First-principles data

- Sc6GaTe5 (C2/m): r2SCAN+rVV10 interband contribution to ε_2 at 3 eV 8.0, interband contribution to ε_2 at 5 eV 8.8
- Rh2MoIn (P4/mmm): r²SCAN interband contribution to ε_2 at 0.5 eV 36, interband contribution to ε_2 at 0.75 eV 40, interband contribution to ε_2 at 1 eV 43, interband contribution to ε_2 at 1.25 eV 45, interband contribution to ε_2 at 1.5 eV 41, interband contribution to ε_2 at 2 eV 30
- CaZn2Ga6 (P4/mmm): r²SCAN interband contribution to ε_2 at 0.5 eV 119, interband contribution to ε_2 at 0.75 eV 70, interband contribution to ε_2 at 1 eV 65, interband contribution to ε_2 at 1.25 eV 67, interband contribution to ε_2 at 1.5 eV 50, interband contribution to ε_2 at 2 eV 33
- Ta5W3 (P4/mmm): r²SCAN interband contribution to ε_2 at 0.5 eV 47, interband contribution to ε_2 at 0.75 eV 43, interband contribution to ε_2 at 1 eV 29, interband contribution to ε_2 at 1.25 eV 15, interband contribution to ε_2 at 1.5 eV 15, interband contribution to ε_2 at 2 eV 19
- Ti4SiC2 (Cmcm): r²SCAN interband contribution to ε_2 at 3 eV 17, interband contribution to ε_2 at 5 eV 11
- CoAl3 (P4_2/mnm): r²SCAN interband contribution to ε_2 at 3 eV 18, interband contribution to ε_2 at 5 eV 10
- Ta2AuC (R-3m): r²SCAN interband contribution to ε_2 at 3 eV 16, interband contribution to ε_2 at 5 eV 9.5
- In5GaBi (P4/mmm): r²SCAN interband contribution to ε_2 at 3 eV 8.7, interband contribution to ε_2 at 5 eV 1.8